[DFT (r2SCAN)] amorphous 38.9In2O3-52.8SnO2-8.3GeO2 (mol%) (remark: a learned potential made the glass): low-frequency dielectric constant = 14.8
[r2SCAN+rVV10] amorphous 76.3ZnO-20.6SnO2-3.1Ga2O3 (mol%) (remark: a learned potential made the glass): density (d) = 5.835 g cm⁻³, Young's modulus (Y) = 99.1 GPa, mean cation coordination number = 4.54, mean nearest-neighbour bond distance = 1.999 Å, ΔE_form = -1.63 eV atom⁻¹
[r2SCAN with HSE06's shift] amorphous 74TiO2-26SiO2 (mol%) (remark: a learned potential made the glass): calculated Tauc optical gap = 4.31 eV, refractive index n at λ = 633 nm = 2.089
[r2SCAN+rVV10] amorphous Ti41Al30Ta29 oxide (remark: a learned potential made the glass): density (d) = 5.236 g cm⁻³, Young's modulus (Y) = 121 GPa, mean cation coordination number = 5.35, mean nearest-neighbour bond distance = 1.917 Å, ΔE_form = -3.18 eV atom⁻¹
[DFT (r2SCAN)] a-Sb35Ge26Se39 (remark: a learned potential made the glass): low-frequency dielectric constant = 23.3
[DFT (r2SCAN)] amorphous 53.2In2O3-27Ga2O3-19.8GeO2 (mol%) (remark: a learned potential made the glass): low-frequency dielectric constant = 13.8
[r2SCAN with HSE06's shift] amorphous Sb43Se51S6 (remark: a learned potential made the glass): refractive index n at λ = 1550 nm = 3.466
[DFT (r2SCAN)] amorphous Al59Si24Hf17 oxide (remark: a learned potential made the glass): low-frequency dielectric constant = 8.53
[a learned potential] a-Si0.72Al0.17Sc0.11O1.132N0.485: mass per unit volume = 2.746 g cm⁻³, number density n = 79.18 atoms/nm³, mean cation coordination number = 4.203
[DFT (r2SCAN)] amorphous 74.1ZrO2-17.6Y2O3-8.2SiO2 (mol%) (remark: a learned potential made the glass): low-frequency dielectric constant = 21.7
[r2SCAN with HSE06's shift] amorphous Si62Ge32Al6 oxide (remark: a learned potential made the glass): calculated Tauc optical gap = 5.94 eV, refractive index n at λ = 633 nm = 1.525
[DFT (r2SCAN)] a-Si30Ge15Te39Se16 (remark: a learned potential made the glass): low-frequency dielectric constant = 12.0